Calculations on Ca1 Cd1 O6 Sr1 Te1 [Cm] with r²SCAN yield an electron effective mass of 0.39 m_0.
With HLE17, we obtain for Be2 Cd1 Hg1 Te4 [I-4] (remark: doubtful) an electron effective mass of 0.20 m_0.
Calculations on Ba2 Cr1 O5 S1 V1 [I4mm] with r²SCAN (remark: not the ground state; doubtful) yield an electron effective mass of 0.97 m_0.
With HISS, we obtain for MgNb2O6 [Amm2] (remark: doubtful) an electron effective mass of 1.75 m_0.
With MS-B86bl, we obtain for Cu3 S3 Te1 V1 [R3m] an electron effective mass of 1.76 m_0.
Calculations on Ca1 Mg1 Te2 [R-3m] with r²SCAN yield an electron effective mass of 0.35 m_0.
With r2SCAN+SOC, we obtain for Se1 Te1 Zn2 [P3m1] an electron effective mass of 0.12 m_0.
With GGA-PBEsol, we obtain for As1 Ba2 O6 Sb1 [Fm-3m] an electron effective mass of 0.25 m_0.
Calculations on Ca2CdZn2Te5 [I-4m2] with HSEsol yield an electron effective mass of 0.17 m_0.
With SCAN+rVV10, we obtain for Au1 Na4 P2 Rb1 [R-3m] an electron effective mass of 0.54 m_0.
With LDA, we obtain for BiInSb2S6 [R3m] (remark: doubtful: the gap is so narrow that the bands may be inverted) an electron effective mass of 0.22 m_0.
With GGA-PBEsol, we obtain for Au2 Hg1 S1 Se3 Si1 [Cm] (remark: doubtful: it relaxed to a cell whose proportions differ from the given one's by over 8%) an electron effective mass of 0.38 m_0.
With HISS, we obtain for Al1 Cd1 Li1 Te3 [Cm] an electron effective mass of 0.22 m_0.
Calculations on Ac2 Te6 Tl3 Y1 [C2/m] with r²SCAN yield an electron effective mass of 0.60 m_0.
Calculations on Na2ZrF6 [P-62m] with GGA-PBEsol yield an electron effective mass of 1.80 m_0.
With optB88-vdW, we obtain for Li2TiO3 [Imm2] (remark: doubtful) an electron effective mass of 1.60 m_0.
Calculations on Cd2 Mg2 S5 Zn1 [Imm2] with GGA-PBEsol yield an electron effective mass of 0.19 m_0.
With r²SCAN, we obtain for Hf1 O6 Sb1 Y1 [P312] an electron effective mass of 0.48 m_0.
Calculations on Au1 Br3 Na4 [Cmmm] with GGA-PBEsol yield an electron effective mass of 0.33 m_0.
Calculations on Al4NP3 [R3m] with rev-vdW-DF2 yield an electron effective mass of 0.19 m_0.
Calculations on Cl6 K1 Mg1 Sb1 [P312] with GGA-PBEsol yield an electron effective mass of 1.22 m_0.
Calculations on Mg3 S1 Te2 [Cm] with rVV10 yield an electron effective mass of 0.22 m_0.
With LDA, we obtain for Hg1 Mg2 O3 [R-3m] an electron effective mass of 0.38 m_0.
With GGA-PBEsol, we obtain for Ba4 I1 P1 Te2 [I4/mmm] an electron effective mass of 0.33 m_0.